Calculated properties

Within PBEsol on r2SCAN+rVV10 geometries, the TiN/o-Hf₀.₅Zr₀.₅O₂/TiN stack in short circuit ((001)-oriented Pca2_1 film, Ti-terminated (111) electrodes) (8 cation planes thick, ordered alloy, rock-salt TiN strained to fit the film, single domain, polarization counted from cubic fluorite, with Al in place of all the outermost cations and 1/2 O removed for each outermost cation at its top interface) (remark: not checked against measurements; an interface reacted; such voltages were far off in lab checks, mostly with the wrong sign) is found to have a built-in voltage (top electron barrier minus bottom, at zero displacement field) of 0.49 V.